Sc15Ta16O60(AsO4) (C2) | DFT-r2SCAN | formation energy -3.40 eV/atom
V₃Ti (P4/nmm, tetragonal) | DFT-r2SCAN | formation energy 0.01 eV/atom